Simulation summary

- Sc3Y2N5 in I4/mmm, #139: PBEsol bulk modulus K 189 GPa
- RhCo4 in R-3m, #166: PBEsol bulk modulus K 239 GPa
- AgGa3As2S2 in P-4m2, #115: BLYP bulk modulus K 49 GPa
- AsSe2S3F in P1, #1: HSE06+D3(BJ) (remark: doubtful: it relaxed to a cell whose proportions differ from the given one's by over 8%) bulk modulus K 15 GPa